Calculated properties

| Formula | Symmetry | Case | Method | Volume [Å³ per atom] |
|---|---|---|---|---|
| wurtzite BeS | P63mc | - | optB86b-vdW | 14.4 |
| orthorhombic B4PAs2Sb | Pmm2 | (100)-plane biaxial strain: +1% | r2SCAN meta-GGA | 14.4 |
| BeMgCd2Te4 | Cm | - | r2SCAN-L | 31.4 |
| tetragonal Zn4CaSe5 | I-4m2 | - | HSE06 hybrid DFT | 25.3 |